First-principles data

At the rev-vdW-DF2 level, Zr4PdAg (space group Cmmm) shows a volume of 20.6 Å³ per atom.

According to evGW0@r2SCAN, barium orthogermanate (Ba2GeO4) (space group I4/mmm) (constrained to the Ba2SnO4 lattice) has a computed smallest direct gap of 4.411 eV.

At the HSE06 level, CuZn2GaTe4 (space group I-42m) (biaxial ε∥ = -0.8%, (100) plane) shows a computed smallest direct gap of 1.702 eV, an energy relative to the unstrained cell of 0.787 meV/atom and a mean in-plane stress, positive in tension of -0.566 GPa.

According to vdW-DF-cx, CaIrPd (space group Imma) has a computed band gap of 0.00 eV.

At the GFN1-xTB (tight binding) level, Ga4AlBAs6 (space group P3m1) shows an elastic constant C44 of 27.74 GPa, a Poisson's ratio (Hill average) of 0.303, a Vickers hardness (empirical estimate) of 4.650 GPa, a longitudinal speed of sound in a polycrystal of 4.727 km/s, a transverse speed of sound in a polycrystal of 2.514 km/s and an elastic Debye temperature of 299.6 K.

At the evGW0@r2SCAN level, LiCdSeI (space group R3m) shows a computed band gap of 2.86 eV.

According to PET-OMat-S (machine-learned potential), Ta2VMoGa2 (space group P-4m2) (constrained to the Hf2VMoGa2 lattice) has a lowest optical phonon at the zone centre (negative if imaginary) of 56.70 cm⁻¹.

According to r2SCAN, Ge5C (space group P-6m2) has a density of 5.430 g/cm³, a mean distance to the nearest neighbour of 2.227 Å, a lattice constant a of 3.759 Å, a lattice constant c of 18.75 Å and a mean distance from the Ge site to its first shell of neighbours of 2.342 Å.

At the PET-OMat-S (machine-learned potential) level, GeSi4C (space group Imm2) (constrained to the SnSi4C lattice) shows a lowest optical phonon at the zone centre (negative if imaginary) of 124.7 cm⁻¹.

At the PBEsol level, TiRhPtIn (space group I-4m2) shows a resistivity at 300 K of 28.9 μΩ cm.

At the MACE-MPA-0 (machine-learned potential) level, K2BaTa2O7 (space group I4/mmm) (at 4 GPa) shows a lowest optical phonon at the zone centre (negative if imaginary) of 67.45 cm⁻¹.

At the PBEsol level, CdHfN2 (space group R-3m) shows a mean electron mass of 0.39 electron masses.

At the optPBE-vdW level, ZrTiV4Mo6 (space group C2/m) shows a density of states within about 0.4 eV of the Fermi level of 1.116 states/eV per atom.

At the BLYP level, Ba2CoIr3As4 (space group C222) shows a net moment of 0.07 μB per atom.

According to r2SCAN+SOC, VTi2SiC4 (space group P3m1) (constrained to the TaTi2SiC4 lattice) has a density of states within about 0.2 eV of the Fermi level of 0.335 states/eV per atom.

At the MACE-MPA-0 (machine-learned potential) level, SrYZn2Si2 (space group P-3m1) shows a lowest optical phonon at the zone centre (negative if imaginary) of 97.55 cm⁻¹.

At the PBEsol level, BaPAs (space group P2_1/m) shows a bulk modulus of 43 GPa.

According to PET-OMat-S (machine-learned potential), In2Ga4P3Bi3 (space group P3m1) has an energy of formation of -0.04 eV per atom.

At the r2SCAN+rVV10 level, CoAl4 (space group R-3m) shows a volume of 14.4 Å³ per atom.

At the HSE06 level, In6P5As (space group C222) shows a computed band gap of 1.18 eV.

At the PBEsol level, CaB2C2 (space group I4/mcm) (remark: without LO-TO splitting) shows a top optical phonon of 1307 cm⁻¹.

According to PBEsol, RbAlO2 (space group I-42d) has an elastic constant C33 of 86.51 GPa, an elastic constant C44 of 25.73 GPa, a Poisson's ratio (Hill average) of 0.317, a longitudinal speed of sound in a polycrystal of 5.382 km/s, a transverse speed of sound in a polycrystal of 2.784 km/s and an elastic Debye temperature of 373.4 K.

According to CAM-B3LYP, GaAl2As3 (space group C222_1) has a computed smallest direct gap of 4.690 eV.

At the HSE06 level, K2CuIrH6 (space group P-3m1) (under biaxial strain of +1% in the (0001) plane, other dimensions fixed) shows a computed band gap of 3.23 eV.